Simulation summary

Q: What does revTPSS give for Sb substituting for Te (site 4 of 4) in SnGe4STe4 (Cm) (1 in 12) (remark: doubtful: it includes the strain energy of another functional's geometry)?
A: The substitution energy E_sub is 0.72 eV.

Task: estimate the MACE-MPA-0 (machine-learned potential) result for P substituting for S in pyrite-type OsS2 (Pa-3) (1 in 32).
Answer: substitution energy E_sub -0.04 eV

Task: estimate the r²SCAN+rVV10 result for a zirconium-for-scandium substitution (Zr_Sc) in YScTa2O8 (No. 3) (substituted fraction x = 1/4) (remark: doubtful: it includes the strain energy of another functional's geometry).
Answer: substitution energy E_sub 1.85 eV

Q: What does r²SCAN+D3(BJ) give for a copper-for-cadmium substitution (Cu_Cd) in ordered Mg0.8Cd0.2O (No. 87) (substituted fraction x = 1/4)?
A: The substitution energy E_sub is 0.79 eV.

Task: estimate the r²SCAN result for an aluminum-for-silicon substitution (Al_Si) (site 4 of 4) in ordered Zr0.5Ti0.5Si2 (No. 38) (substituted fraction x = 1/20).
Answer: substitution energy E_sub -0.06 eV

Task: estimate the MACE-MPA-0+D3(BJ) (machine-learned potential) result for a sulfur-for-oxygen substitution (S_O) (4-fold site) in baddeleyite (ZrO2) (substituted fraction x = 1/16).
Answer: substitution energy E_sub 4.22 eV

Q: What does GGA-PBE give for a hafnium-for-titanium substitution (Hf_Ti) (next to 3 Ge and 7 Si) in ordered TiGe0.5Si1.5 (No. 5) (substituted fraction x = 1/12)?
A: The substitution energy E_sub is 0.26 eV.

Task: estimate the RPBE result for a tungsten-for-tantalum substitution (W_Ta) in Ta2S5 (No. 59) (substituted fraction x = 1/8) (remark: doubtful: it includes the strain energy of another functional's geometry).
Answer: substitution energy E_sub 1.83 eV

Task: estimate the PBE+D3(BJ) result for As substituting for S (next to 3 W) in MoWS4 (P-6m2) (1 in 16).
Answer: substitution energy E_sub 2.16 eV

Task: estimate the MACE-MPA-0 (machine-learned potential) result for a bismuth-for-tellurium substitution (Bi_Te) in PtTe2 (No. 164) (substituted fraction x = 1/18) (remark: doubtful: it includes the strain energy of another functional's geometry).
Answer: substitution energy E_sub 0.24 eV

Q: What does PET-OMAD-S+D3(BJ) (machine-learned potential) give for an arsenic-for-tellurium substitution (As_Te) in ordered Cd0.75Zn0.25Te (No. 215) (substituted fraction x = 1/16)?
A: The substitution energy E_sub is 1.02 eV.

Task: estimate the WC result for V substituting for Hf in HfZr4O10 (I4/m) (1 in 4) (remark: doubtful: it includes the strain energy of another functional's geometry).
Answer: substitution energy E_sub 5.04 eV